First-principles data

HSE06 predicts that As substituting for P (site 2 of 4) in In5AlP4Sb2 (space group P1) (1 in 8) has a substitution energy of -0.06 eV.
PBEsol predicts that a (110)-oriented surface of TiNbPdZn (space group P4mm) (d_slab = 5.9 Å) has a work function of 4.10 eV.
r²SCAN predicts that a (110)-oriented surface of Sr2RuH6 (space group Fm-3m) (d_slab = 8.0 Å) has an ionization potential of 4.01 eV.
LDA predicts that Cd substituting for Cu in PdCuSn4 (space group Fmmm) (1 in 4) has a density of states within about 0.4 eV of the Fermi level of 0.405 states/eV per atom.